| crystal | space group | functional | result |
|---|---|---|---|
| NaHgPS4 | I-4 | BEEF-vdW | calculated band gap 2.0 eV |
| TiRh2Al5 | Cm | TM | density of states within about 0.2 eV of the Fermi level 0.519 states/eV per atom |